Q: What does r2SCAN ΔSCF on r2SCAN+rVV10 geometries give for a C atom (in CH3O3S; bonded to 3 H and S) of the adsorbed product of the step OH* + MeSO3H → O3SMe* + H2O on hydroxylated hexagonal La2O3(0001), with 10.0 OH per nm² (coverage 0.83 per nm²) (remark: not checked against measurements; one of several forms of this termination; the surface is metastable, as it has a lower form; the product may have lower forms)?
A: The initial-state part of the C 1s shift (relative to C bonded to 3 H and S in gaseous MeSO3H) is -0.79 eV.

Q: What does r2SCAN ΔSCF on r2SCAN+rVV10 geometries give for a C atom (bonded to 3 F and C; C-F 1.33 to 1.38 Å, C-C 1.51 Å) of intact adsorbed hexafluoroacetylacetone (enol) on amorphous HfO2 bearing 6.7 OH groups per square nanometer (at a coverage of 0.84/nm²) (remark: not checked against measurements; one small patch, and a learned potential made the glass; at best metastable, as a reacted form is lower; a bond of the surface opens)?
A: The initial-state part of the C 1s shift (relative to C bonded to 3 F and C in gaseous Hhfac, 1.32, 1.34, 1.35 and 1.54 Å from its heavy neighbours) is -0.08 eV.